First-principles data

Q: What does optB88-vdW give for orthorhombic TiAl3 intermetallic in Pmmm, no. 47 (in the unit cell of NiAl3)?
A: The DOS near EF (about ±0.2 eV) is 0.521 states/eV per atom and the average vF is 3.384 10⁵ m/s.

Task: estimate the rSCAN result for GaSnO2 in R-3m.
Answer: DOS near EF (about ±0.2 eV) 0.094 states/eV per atom

Q: What does HSE06 give for orthorhombic MgZrTa intermetallic in Cmme, no. 67?
A: The DOS near EF (about ±0.2 eV) is 0.790 states/eV per atom.

Task: estimate the r²SCAN result for PdCoO2 delafossite.
Answer: DOS near EF (about ±0.2 eV) 0.127 states/eV per atom

Task: estimate the r²SCAN result for tetragonal Sc3CoIn2 intermetallic in P4/mmm, no. 123 (-2.4% (110) biaxial strain) (remark: doubtful).
Answer: DOS near EF (about ±0.2 eV) 0.327 states/eV per atom and strain energy 13.09 meV/atom

Task: estimate the LDA result for tetragonal CdGeBi2 in I-42d, no. 122 (in the unit cell of CdPbBi2).
Answer: DOS near EF (about ±0.2 eV) 0.229 states/eV per atom

Q: What does HSE06 give for CaCu4As2 in R-3m (+4.5% shear strain between [0001] and [1-100])?
A: The DOS near EF (about ±0.2 eV) is 0.108 states/eV per atom, the strain energy is 2.158 meV/atom and the σ_shear is 0.994 GPa.

Q: What does rVV10 give for orthorhombic Al in Cmcm, no. 63?
A: The DOS near EF (about ±0.2 eV) is 0.398 states/eV per atom and the average vF is 13.03 10⁵ m/s.

Task: estimate the MS-PBEl result for hexagonal CoB (cobalt boride) in P63/mmc, no. 194.
Answer: DOS near EF (about ±0.2 eV) 0.187 states/eV per atom and average vF 5.184 10⁵ m/s

Q: What does WC give for rhombohedral LaAgIn2 intermetallic in R3m, no. 160 (in the unit cell of SrAgIn2)?
A: The DOS near EF (about ±0.2 eV) is 0.701 states/eV per atom and the average vF is 3.491 10⁵ m/s.

Task: estimate the PBEsol result for tetragonal HfZrCu intermetallic in P4/nmm, no. 129.
Answer: DOS near EF (about ±0.2 eV) 0.599 states/eV per atom, modulus of rigidity (Hill average) 53.49 GPa, Young's modulus (Voigt–Reuss–Hill average) 140.4 GPa, stiffness matrix element C11 200.2 GPa, stiffness matrix element C12 72.49 GPa and stiffness matrix element C13 102.3 GPa

Q: What does HSE12 give for Ca2CuS3 in Immm?
A: The DOS near EF (about ±0.2 eV) is 0.083 states/eV per atom.

Task: estimate the r2SCAN+rVV10 result for cubic TaRhNi4 intermetallic in F-43m, no. 216 (-0.75% (001) biaxial strain).
Answer: DOS near EF (about ±0.2 eV) 1.006 states/eV per atom, strain energy 1.900 meV/atom and ⟨σ∥⟩ (tension positive) -3.573 GPa

Task: estimate the HSE12s result for tetragonal ordered Hf1.5Zr0.5Sn in P-4m2, no. 115 (-1.5% (001) biaxial strain).
Answer: DOS near EF (about ±0.2 eV) 0.570 states/eV per atom, strain energy 3.898 meV/atom and ⟨σ∥⟩ (tension positive) -2.175 GPa

Task: estimate the vdW-DF2 result for tetragonal Au2ZnGeTe4 in I-42m, no. 121.
Answer: DOS near EF (about ±0.2 eV) 0.485 states/eV per atom

Task: estimate the LDA result for NbCo5 in Cmmm (on the lattice of NbIr5).
Answer: DOS near EF (about ±0.2 eV) 1.441 states/eV per atom, electron spin polarization in an energy window around EF -62.92 % and maximum site-projected spin moment 1.554 μB